DFT results

Calculations on Ge2O6Th in P6_3/mcm, hexagonal with r2SCAN meta-GGA yield a net magnetization of 0.00 μB per atom.

With r2SCAN meta-GGA, we obtain for the Li-Pd compound Li3Pd in Pm-3n, cubic a net magnetization of 0.00 μB per atom.

With r²SCAN+rVV10, we obtain for NaOH·3H2O in P2_1, monoclinic a net magnetization of 0.00 μB per atom.

Calculations on Li2AgP (lithium silver phosphide) in P6_3/mmc, hexagonal with HSE06 hybrid DFT yield a net magnetization of 0.00 μB per atom.

Calculations on Br4Cl3K3Ni2 in Immm, orthorhombic with r²SCAN+rVV10 yield a net magnetization of 0.00 μB per atom.

Calculations on AsF3Li6 in P-3, trigonal with r2SCAN meta-GGA yield a net magnetization of 0.00 μB per atom.

With r²SCAN+rVV10, we obtain for Ni2CoSe3 in P63/mcm a net magnetization of 0.11 μB per atom.

With r²SCAN+U, we obtain for NaCa5Fe4O10 (sodium calcium iron oxide) in C2, monoclinic a net magnetization of 0.00 μB per atom.

Calculations on Ba3Al4O9 (barium aluminum oxide) in C2, monoclinic with r2SCAN meta-GGA yield a net magnetization of 0.00 μB per atom.

With r2SCAN meta-GGA, we obtain for HfSeTe in P3m1, trigonal a net magnetization of 0.00 μB per atom.

With r²SCANh, we obtain for Na2PdH3 (sodium palladium hydride) in Cmmm, orthorhombic a net magnetization of 0.00 μB per atom.

Calculations on CoCrO4 in I-4 with r2SCAN meta-GGA yield a net magnetization of 0.00 μB per atom.